First-principles data

At the GGA-PBEsol level, monoclinic LaLuCu₂O₅ (space group Cm) (remark: doubtful: the cell and its end members may not have kept one structure) shows a ΔE_mix vs. C2/m La₂Cu₂O₅ and C2/m Lu₂Cu₂O₅ of 12.32 meV/atom.